Within r2SCAN+rVV10, 1L-GeSe in the SnS-type phase (at +4% strain along the armchair axis with the other axis held, in a form that is relaxed from a start with the two planes slid opposite ways, and the metals close together between the chalcogens, on the polar form's lattice) (remark: not checked against measurements) is found to have an energy measured from that of the polar phase of -34.37 meV per 4-atom cell.

Within LDA, the SnS-type monolayer SiGeSe2 with Si and Se in the upper half and Ge and Se in the lower half (polar distortion turned 90° onto the zigzag axis, polar-phase cell) (remark: not checked against measurements; the gap closes, so it's sensitive to the k-mesh) is found to have an energy measured from that of the polar phase of 38.35 meV per 4-atom cell.

Within GGA-PBEsol, the SnS-type monolayer PbGeSe2 with Ge and Se in the upper half and Pb and Se in the lower half (in a form that is relaxed from a start with the two planes slid opposite ways, and the metals close together between the chalcogens, on the polar form's lattice) (remark: not checked against measurements) is found to have an energy measured from that of the polar phase of 274.72 meV per 4-atom cell.

1L-SnTe in the SnS-type phase (at -2% strain along the zigzag axis with the other axis held, in a form that is relaxed from a start with the two planes slid opposite ways, and the metals close together between the chalcogens, on the polar form's lattice) was studied in LDA (remark: not checked against measurements; it has no polar well), where its energy measured from that of the polar phase equals 206.25 meV per 4-atom cell.